Computed values

We ran r2SCAN+D3(BJ) on monoclinic HfSSe (P2$_{1}$/m) and found that its mean electron effective mass is 0.75 m_e.

We ran GLLB-SC on a sheet of monoclinic SnGeSe$_{2}$ (P2$_{1}$/m) (1 monolayer) and found that its mean electron effective mass is 0.20 m_e.

When a sheet of monoclinic In$_{6}$Se$_{5}$S (Cm) (2 layers thick) is calculated with r2SCAN+rVV10, the mean electron effective mass is 0.18 m_e.

We ran PBE on monoclinic Sc$_{5}$InN$_{6}$ (C2/m) and found that its mean electron effective mass is 0.28 m_e.

When a sheet of monoclinic arsenic telluride (C2/m) (2 layers thick) is calculated with PBE+D3(BJ), the mean electron effective mass is 0.07 m_e.

When ScIn2GaO6 (R3) is calculated with PBEsol, the mean electron effective mass is 0.28 m_e.

We ran PBE on rhombohedral Na$_{2}$TaNbO$_{6}$ (R3) and found that its mean electron effective mass is 0.63 m_e.

In experiments on CuI (F-43m), the electron mass is 0.3 m_e (from emission band temperature shift, exciton-electron collision emission). We ran PBE+D3(BJ) on tetragonal copper(I) iodide and found that its mean electron effective mass is 0.20 m_e.

We ran PBE+D3(BJ) on a sheet of monoclinic Mo$_{2}$S$_{3}$Te (Cm) (1 monolayer) and found that its mean electron effective mass is 0.89 m_e.

When orthorhombic Ba$_{4}$SnPbO$_{8}$ (Cmmm) is calculated with LDA, the mean electron effective mass is 0.43 m_e.

When rhombohedral RbKH$_{2}$ (R$\bar{3}$m) is calculated with PBE+D3(BJ) (remark: doubtful), the mean electron effective mass is 0.50 m_e.

When trigonal Sr$_{5}$Ta$_{2}$Nb$_{2}$O$_{15}$ (P$\bar{3}$m1) is calculated with PBE, the mean electron effective mass is 0.73 m_e.

When rhombohedral Sn$_{2}$GeSi (R3m) is calculated with r2SCAN (remark: doubtful: the gap is so narrow that the bands may be inverted), the mean electron effective mass is 0.02 m_e.

We ran PBE on rhombohedral In$_{2}$AlBO$_{6}$ (R32) and found that its mean electron effective mass is 0.32 m_e.

We ran PBE on monoclinic Al$_{3}$InGaAs$_{5}$ (Pm) and found that its mean electron effective mass is 0.07 m_e.

When orthorhombic HfGeSn$_{2}$O$_{8}$ (Immm) is calculated with PBEsol, the mean electron effective mass is 0.24 m_e.